Calculated properties

r2SCAN's bands fitted to HSE06's (with spin-orbit coupling) predicts that tetragonal Li1 Mg1 Sb1 in P4/nmm, tetragonal (temperature: 900, bands: hse06, carriers: holes, doping: 19) has a HSE06+SOC band gap of the bands used of 1.08 eV.
r2SCAN's bands fitted to HSE06's (with spin-orbit coupling) predicts that monoclinic S1 Se8 in C2, monoclinic has a HSE06+SOC band gap of the bands used of 1.96 eV.
r2SCAN's bands fitted to HSE06's (with spin-orbit coupling) gives cinnabar-type HgSe in P3121, trigonal (temperature: 600, bands: hse06, carriers: electrons, doping: 19) a HSE06+SOC band gap of the bands used of 1.40 eV.
r2SCAN's bands fitted to HSE06's (with spin-orbit coupling) gives Cu3Au3Nb2Se8 in R3m (temperature: 600, bands: hse06, carriers: holes, doping: 19) a HSE06+SOC band gap of the bands used of 1.85 eV.
r2SCAN's bands fitted to HSE06's (with spin-orbit coupling) predicts that orthorhombic Cd1 Mg3 Sb8 in C222, orthorhombic (temperature: 900, bands: hse06, carriers: electrons, doping: 19) has a HSE06+SOC band gap of the bands used of 1.22 eV.
r2SCAN's bands fitted to HSE06's (with spin-orbit coupling) predicts that rhombohedral Ca1 Te2 Tl2 in R-3m, rhombohedral (temperature: 600, bands: hse06, carriers: holes, doping: 19) has a HSE06+SOC band gap of the bands used of 0.92 eV.
r2SCAN's bands fitted to HSE06's (with spin-orbit coupling) predicts that orthorhombic In4 S1 Se2 in Pnnm, orthorhombic (temperature: 300, bands: hse06, carriers: electrons, doping: 19) has a HSE06+SOC band gap of the bands used of 0.61 eV.
r2SCAN's bands fitted to HSE06's (with spin-orbit coupling) gives rhombohedral As1 I1 Mg1 Zn1 in R-3m, rhombohedral (temperature: 900, bands: hse06, carriers: electrons, doping: 19) a HSE06+SOC band gap of the bands used of 1.46 eV.
r2SCAN's bands fitted to HSE06's (with spin-orbit coupling) gives rhombohedral Ag3 Na1 Ni2 O6 in R-3c, rhombohedral (temperature: 600, bands: hse06, carriers: electrons, doping: 19) a HSE06+SOC band gap of the bands used of 1.41 eV.
r2SCAN's bands fitted to HSE06's (with spin-orbit coupling) gives cubic C3 Lu4 in I-43d, cubic (temperature: 600, bands: hse06, carriers: electrons, doping: 19) a HSE06+SOC band gap of the bands used of 1.13 eV.
r2SCAN's bands fitted to HSE06's (with spin-orbit coupling) gives tetragonal As2 Be3 in P42/nmc, tetragonal (temperature: 900, bands: hse06, carriers: holes, doping: 19) a HSE06+SOC band gap of the bands used of 1.08 eV.
r2SCAN's bands fitted to HSE06's (with spin-orbit coupling) gives triclinic Bi4 Pb7 Se2 Te11 in P-1, triclinic (temperature: 600, bands: hse06, carriers: electrons, doping: 19) a HSE06+SOC band gap of the bands used of 0.39 eV.
r2SCAN's bands fitted to HSE06's (with spin-orbit coupling) gives tetragonal Al1 In1 Sb2 in I-42d, tetragonal (temperature: 300, bands: hse06, carriers: holes, doping: 19) a HSE06+SOC band gap of the bands used of 1.15 eV.
r2SCAN's bands fitted to HSE06's (with spin-orbit coupling) predicts that chalcopyrite AgInS2 in I-42d (temperature: 600, bands: hse06, carriers: holes, doping: 19) has a HSE06+SOC band gap of the bands used of 1.49 eV.
r2SCAN's bands fitted to HSE06's (with spin-orbit coupling) gives monoclinic As2 Cd3 Hg1 P3 Sb3 in P21, monoclinic (temperature: 600, bands: hse06, carriers: electrons, doping: 19) a HSE06+SOC band gap of the bands used of 1.10 eV.
r2SCAN's bands fitted to HSE06's (with spin-orbit coupling) gives trigonal As4 Ca3 Cu2 Mg2 in P-3m1, trigonal a HSE06+SOC band gap of the bands used of 0.87 eV.
r2SCAN's bands fitted to HSE06's (with spin-orbit coupling) gives cubic K2 O6 Pb1 U1 in Fm-3m, cubic (temperature: 900, bands: hse06, carriers: electrons, doping: 19) a HSE06+SOC band gap of the bands used of 2.83 eV.
r2SCAN's bands fitted to HSE06's (with spin-orbit coupling) gives Bi6TeO12 in R-3 (temperature: 900, bands: hse06, carriers: electrons, doping: 19) a HSE06+SOC band gap of the bands used of 3.35 eV.
r2SCAN's bands fitted to HSE06's (with spin-orbit coupling) gives rhombohedral Co4 Ge3 Sb6 Te3 in R-3, rhombohedral (temperature: 300, bands: hse06, carriers: electrons, doping: 19) a HSE06+SOC band gap of the bands used of 0.90 eV.
r2SCAN's bands fitted to HSE06's (with spin-orbit coupling) predicts that Ag3Sn2Ge3P6 in I-43m (temperature: 900, bands: hse06, carriers: electrons, doping: 19) has a HSE06+SOC band gap of the bands used of 0.49 eV.
r2SCAN's bands fitted to HSE06's (with spin-orbit coupling) predicts that ScGeSbTe4 in Pnma (temperature: 900, bands: hse06, carriers: holes, doping: 19) has a HSE06+SOC band gap of the bands used of 0.59 eV.
r2SCAN's bands fitted to HSE06's (with spin-orbit coupling) gives tetragonal Al2 Au3 Cu1 Ga2 Te8 in P-4, tetragonal a HSE06+SOC band gap of the bands used of 0.78 eV.
r2SCAN's bands fitted to HSE06's (with spin-orbit coupling) predicts that monoclinic Al1 Au1 Sn1 Te4 in C2, monoclinic has a HSE06+SOC band gap of the bands used of 0.65 eV.
r2SCAN's bands fitted to HSE06's (with spin-orbit coupling) predicts that cubic Al1 Sb1 in F-43m, cubic (temperature: 300, bands: hse06, carriers: electrons, doping: 19) has a HSE06+SOC band gap of the bands used of 1.54 eV.